Simulation summary

When Br in an interstitial position (Brᵢ) in molybdenum silicide Mo₃Si [No. 223] (p(HBr) = p(H₂) = 1 bar, assuming no compound formation) is calculated with r²SCAN (remark: not checked against measurements; the small cell strains the interstitial, raising its energy), the log10 of the equilibrium concentration of dissolved Br in atoms per host atom at 100 °C is -149.2, the log10 of the equilibrium concentration of dissolved Br in atoms per host atom at 400 °C is -85.1 and the log10 of the equilibrium concentration of dissolved Br in atoms per host atom at 800 °C is -55.3.